## zinc-blende GaAs [F-43m], B on Ga's site next to a vacancy of Ga, charge -2, spin 1/2, about Cs symmetry, nucleus: B with 4 As at 2.13 to 2.16 Å, part of the defect, 2.13 Å from the atom with the most spin
r²SCAN on HSE06 geometries results
e²qQ/h for ¹¹B: 0.20 MHz
Voronoi spin population of the atom: 0.009 electrons